When H2 adsorbed on a full inhibitor layer of 1-hexyne (bound by BuCCH → C6H9* + ½ H2; 5.4 per nm²) on bare W(110) (1.48 nm² cell, gas at 10 Pa) is calculated with transition-state theory on r2SCAN+rVV10 (remark: this method missed its lab check on layers' densities and losses), the log10(θ) at adsorption-desorption equilibrium for the intact molecule, 250 °C, reactions ignored is -9.0. When MoO2Cl2 adsorbed on a full inhibitor layer of aniline (bound by aniline → C6H6N* + H*; 2.7 per nm²) on NiSi(010) (bare, space group Pnma, shortest axis b) (in-plane cell area 1.13 nm², pressure of the gas 10 Pa) is calculated with transition-state theory on optB88-vdW//r2SCAN+rVV10 (remark: not checked against measurements; the slab has a lower form; with estimated vibrations), the log10(θ) at adsorption-desorption equilibrium for the intact molecule, 400 °C, reactions ignored is 0.0. We ran ωB97M-V//r2SCAN+rVV10 on the reaction [C2H3O2]* + MoO2(acac)2 → acac* + [C2H3O2]MoO2(acac)* (MoO2(acac)2 = bis(acetylacetonato)dioxomolybdenum) at a full inhibitor layer of acetic acid (bound by AcOH + OH* → C2H3O2* + H2O; 5.4 per nm²) on amorphous Al$_{2}$O$_{3}$ with 7.2×10¹⁴ OH/cm² (supercell area of 1.11 nm²) (remark: not checked against measurements; one patch of a glass that a learned potential made; the reference layer relaxed to a lower form; the slab has a lower form) and found that its reaction energy from the separated reactants to the adsorbed products is 0.20 eV. We ran optB88-vdW//r2SCAN+rVV10 on the reaction Hf(NMe2)4 → HfC8H24N4(H)* (in which the surface's O-H bond parts, with what it took from the surface in brackets; Hf(NMe2)4 = tetrakis(dimethylamido)hafnium) at a full inhibitor layer of phenylphosphonic acid (bound by PhPO3H2 + OH* → PC6H5O3* + H* + H2O; 3.3 per nm²), less one molecule per cell, on amorphous HfO2 with 6.7 OH per nm² (1.19 nm² cell) (remark: not checked against measurements; one patch of a glass that a learned potential made; the top may be a constrained point on the way into the layer) and found that its apparent barrier (transition state vs. separated reactants) is -0.81 eV. We ran r2SCAN+rVV10 on the reaction C4H10O3P* → C4H10O2P* + O* at a full inhibitor layer of butylphosphonic acid (bound by BuPO3H2 → PC4H10O3* + ½ H2; 5.4 per nm²) on bare Co(0001) (1.47 nm² cell) and found that its net Bader charge of the reacting Co atom at the TS is 0.24 e, its net Bader charge of the reacting P atom at the TS is 2.72 e and its net Bader charge of the reacting O atom at the TS is -1.10 e. We ran r2SCAN+rVV10 on H2 adsorbed on TiN(111) with a full layer of O in the places of the next N, and H on one O in three, carrying the product of O-H* + MoO$_{2}$Br$_{2}$ → O-MoO$_{2}$Br* + HBr (supercell area of 0.93 nm²) (remark: the reference surface relaxed to a lower form) and found that its adsorption-induced change in cell dipole moment, positive with the positive end outward is -0.02 e Å, its adsorbate-induced work function shift is 0.03 eV, its ZPVE contribution to the adsorption energy is 0.04 eV and its adsorption entropy from harmonic vibrational frequencies at 250 °C and 1 bar is -58 J/(mol K). When an inhibitor layer of aniline (bound by aniline → C6H6N* + ½ H2) on bare cubic TaN(100), distorted (1.54 nm² cell, 0.6 molecules per nm²) is calculated with r2SCAN+rVV10 (remark: its electronic state is in doubt), the fraction of the surface shadowed by the molecules' van der Waals spheres is 0.17, the maximum pinhole diameter is 10.7 Å and the mean height of the topmost atoms of the molecules above the surface is 5.5 Å. We ran r2SCAN+rVV10 on the reaction TiBr4 → TiBr3* + Br* at a full inhibitor layer of aniline (bound by aniline → C6H6N* + ½ H2; 1.9 per nm²) on bare ruthenium(0001) (supercell area of 1.57 nm²) (remark: not checked against measurements) and found that its reaction energy from the separated reactants to the adsorbed products is -4.12 eV.